DFT results

A C atom (bonded to 3 H and C; one of 2 alike) of intact adsorbed iPrOH on bare (110)-oriented molybdenum surface (adsorbed at a surface density of 0.89 × 10¹⁴ per cm²) was studied in r2SCAN on r2SCAN+rVV10 geometries, where its initial-state Bader charge of C (no core hole) equals 0.07 e.
A C atom (in C4F6; bonded to F and 2 C; one of 2 alike) of reacted octafluorocyclobutane (split into C4F6 (on Ti) and 2 × F (on Ti)) on clean (100)-oriented TiN surface (adsorbed at a surface density of 0.86 × 10¹⁴ per cm²) was studied in r2SCAN on r2SCAN+rVV10 geometries (remark: other products may be lower; a charge-transfer final state, so the main line may lie higher), where its Bader atomic charge q(C) in the core-hole final state, hole charge counted equals -0.35 e and its extra electrons in the adsorbate's Bader volumes with the core hole relative to the ground state (overestimate of charge transfer) equals 0.94.